First-principles data

Within DFT-LDA, a (11-20) film of V2AlC (about 7 Å thick (on the ordered crystal's own axes)) is found to have a density of states N(E) averaged over approximately EF ± 0.2 eV of 0.777 states/eV per atom.
Within hybrid DFT (HSE06), CaMg2Cu4(101) surface in I4/mcm (film thickness 11.1 Å) is found to have a density of states N(E) averaged over approximately EF ± 0.2 eV of 0.330 states/eV per atom.
Within DFT (r2SCAN), the (100) surface of Pb2HfRuO6 in I4/m (11.3 Å film) (remark: doubtful: the cell may not be fully relaxed) is found to have a density of states N(E) averaged over approximately EF ± 0.2 eV of 0.172 states/eV per atom and a spin polarization P close to the Fermi level of -99.99 %.
Y4CuZn2Ga(11-20) surface in R-3m (film thickness 4.9 Å) was studied in DFT (r2SCAN), where its density of states N(E) averaged over approximately EF ± 0.2 eV equals 1.119 states/eV per atom.
Sc5RhAg4 in P4/mmm was studied in hybrid DFT (HSE06) (remark: doubtful), where its density of states N(E) averaged over approximately EF ± 0.2 eV equals 0.539 states/eV per atom.
K2N2Cl(010) surface in C2/m (film thickness 10.5 Å) was studied in hybrid DFT (HSE06), where its density of states N(E) averaged over approximately EF ± 0.2 eV equals 0.431 states/eV per atom.
Within WC, a thin film exposing the (0001) face of FeCo4 (approximately 8 Å thick, {111} in cubic notation, with manganese replacing the outermost cobalt) is found to have a density of states N(E) averaged over approximately EF ± 0.2 eV of 0.819 states/eV per atom, a spin polarization P close to the Fermi level of -57.44 % and a maximum site-projected spin moment of 3.953 Bohr magnetons.
The (10-10) surface of Y6PdBi2 in P-62m (21.7 Å film) was studied in DFT (r2SCAN), where its density of states N(E) averaged over approximately EF ± 0.2 eV equals 1.159 states/eV per atom.
Within TM, IrNi(100) surface in I41/amd (film thickness 3.6 Å) is found to have a density of states N(E) averaged over approximately EF ± 0.2 eV of 1.928 states/eV per atom.
Within DFT-LDA, the (010) surface of TiAl2 in Pmmn (3.7 Å film) is found to have a density of states N(E) averaged over approximately EF ± 0.2 eV of 1.186 states/eV per atom.
Within DFT (PBEsol), a thin film exposing the (100) face of Fe2RhAu (~8 Å thick ({110} of the parent tetragonal lattice), outermost Au replaced by Ni) is found to have a density of states N(E) averaged over approximately EF ± 0.2 eV of 1.158 states/eV per atom, a spin polarization P close to the Fermi level of -52.32 % and a maximum site-projected spin moment of 3.038 Bohr magnetons.
Mg2Si(100) surface in P4/nmm (film thickness 4.1 Å) was studied in DFT (PBEsol), where its density of states N(E) averaged over approximately EF ± 0.2 eV equals 0.210 states/eV per atom.